Simulation summary

1. KTlWSe4 (P21/m, No. 11): r²SCAN+rVV10 field gradient Vzz (W) 5.01 ×10²¹ V/m², field gradient's asymmetry (W) 0.45